First-principles data

cubic In<sub>2</sub>O<sub>3</sub>, defect pair of a Mg substitutional on In and a Ti substitutional on In (Mg<sub>In</sub>–Ti<sub>In</sub>), charge +1, spin 1/2, on the In site with 6 O at a mean 2.18 Å and the In site with 6 O at a mean 2.19 Å, about C1 symmetry, nucleus: In with 6 O at 2.15 to 2.32 Å, 3.65 Å from the atom with the most spin | r²SCAN on HSE06 geometries (remark: a lower, rearranged state exists; the isotropic part lacks core polarization) | isotropic hyperfine coupling constant a<sub>iso</sub> for ¹¹⁵In -23.2 MHz | ¹¹⁵In anisotropic HF coupling A<sub>aniso</sub> (A∥ = A<sub>iso</sub> + 2A_aniso) -0.94 MHz